Computed values

Task: estimate the DD-PBE0 on HSE06 geometries result for a nitrogen-on-oxygen substitution adjacent to the indium vacancy in monoclinic InGaZnO₄ (P2/m) (Ga and Zn ordered in rows, charge +1, spin 1/2, on the In site with 6 O at a mean 2.19 Å and the O site with 1 Ga and 3 In at a mean 2.15 Å, about C1 symmetry, nucleus: In with 6 O at 2.08 to 2.44 Å, 3.32 Å from the atom with the most spin) (remark: the isotropic part lacks core polarization).
Answer: isotropic ¹¹⁵In hyperfine coupling a 87.2 MHz and axial ¹¹⁵In hyperfine coupling b (A∥ = a + 2b) 5.79 MHz

Task: estimate the rev-vdW-DF2//r²SCAN+rVV10 result for atomic N adsorbed on fluorinated α-Al2O3(1-102), with 8.2 terminal F and 8.2 bridging F per nm² (coverage 0.82 per nm²) (remark: not checked against measurements; the surface is metastable, as it has a lower form).
Answer: adsorption energy (negative if bound) -0.08 eV and adsorption energy (against half a free N2 molecule) 5.07 eV

Q: What does r²SCAN+rVV10//rev-vdW-DF2 give for the TiSi₂(131) surface step SiF₃N(CH₃)₂(ad) → SiF₂N(CH₃)₂(ad) + F(ad) (Strukturbericht C54, Si/Ti-terminated, cell edges a < b < c) (remark: not checked against measurements)?
A: The reaction energy (each species adsorbed separately) is -1.50 eV.

Task: estimate the r²SCAN+rVV10 result for the band of the Al-O stretch of OH2 bonded to Al (mixed with the motion of the slab's own bonds; 3 modes per cell) on AlN(0001), with OH on three in four of the top Al atoms and H2O on the rest (1.0 nm² cell) (remark: the slab has an unscreened polarization field).
Answer: mean length of the stretching bonds 1.847 Å

Task: estimate the r²SCAN+rVV10 result for the band of the bend of OH bonded to Hf and Si (one mode per cell) at the reacting site before the step O-HfCl2(OH)* + H2O → O-HfCl(OH)2* + HCl (earlier: HfCl4 binds at O-H and loses Cl as HCl, then H2O replaces the grafted group's Cl with OH, releasing HCl) on α-cristobalite SiO2(101) with 4.9 single silanols per nm² (1.6 nm² cell).
Answer: share of the named motion in the band 66 %

Q: What does r²SCAN+rVV10 give for a surface O atom (bonded to Ti, and to Al of the adsorbate; 0.2 Å below the adsorbate-free surface's top heavy atom) beside the adsorbed product of the step O-H* + AlCl3 → O-AlCl2* + HCl on hydroxylated anatase TiO₂(001) at a terminal OH coverage of 4.7 nm⁻² (coverage 0.78 per nm²) (remark: the real surface's full reconstruction is left out; the product may have lower forms)?
A: The bond length O-Ti is 1.74 Å and the bond length O-Al (to the adsorbate) is 1.73 Å.

Task: estimate the ωB97M-V//r²SCAN+rVV10 result for the reaction NH3 → NH2* + H* (dissociative adsorption) on bare GaAs(110) (1.35 nm² cell) (remark: not checked against measurements).
Answer: adsorption energy before reaction (negative if bound) -1.33 eV, reaction energy (from the separated reactants to the product) 0.19 eV and reaction energy (from the separated reactants to the product, at the best site found) -0.21 eV

Q: What does PBEsol ΔSCF on r²SCAN+rVV10 geometries give for an F atom (bonded to 2 Hf of the surface) of reacted F2 (split into 2 × F (on Hf)) on hydroxylated m-HfO₂(-111) with 2.3 terminal OH, 2.3 bridging OH and 2.3 H₂O per nm² (coverage 0.76 per nm²) (remark: not checked against measurements; other products may be lower)?
A: The core-level F 1s binding-energy shift (relative to F bonded to F in gaseous F2) is -7.61 eV.